DFT results

- amorphous InGaZnO4, Zn atom (bonded to 5 O; 3.22 Å from the defect) at interstitial H (charge -1; as a hydroxyl; nearest metals Ga at 2.3 Å, Ga at 2.4 Å, Ga at 2.7 Å, Zn at 2.7 Å and Zn at 2.7 Å): r²SCAN (remark: such values missed their lab check; a learned potential made the glass; the structure isn't a minimum in HSE06; it may ionize in a larger cell; metals trap two of the electrons, and in HSE06 such forms are almost never as stable as charge +1; includes a lasting rearrangement of the glass) quadrupole coupling C_Q of ⁶⁷Zn 14.2 MHz, field-gradient asymmetry η 0.32
- the reaction cyclo[C(C(CH)(CH2))CCHC(CH2)CHCH]* + O* → cyclo[C(C(C)(CH2))CCHC(CH2)CHCH]* + OH* on Ru(10-15): rev-vdW-DF2 (remark: not checked against measurements) reaction energy (each species adsorbed separately) 0.19 eV
- monoclinic HfO2 (space group P21/c), Zr on Hf's site, charge -1, spin 1/2, about C1 symmetry, nucleus: Hf with 7 O at 2.04 to 2.26 Å, 3.41 Å from the atom with the most spin: HSE (remark: hardly checked against measurements for such a metal; the orbital term is left out, and may be large; the isotropic part lacks core polarization) principal ¹⁷⁷Hf hyperfine value (smallest in size) 6.55 MHz, principal ¹⁷⁷Hf hyperfine value (middle in size) 6.92 MHz, principal ¹⁷⁷Hf hyperfine value (largest in size) 7.33 MHz
- decomposition SiCl2CH3* → SiClCH3* + Cl* over Si-terminated PtSi(011), indexed with b < a < c: rev-vdW-DF2 (remark: not checked against measurements) reaction energy (each species adsorbed separately) -0.22 eV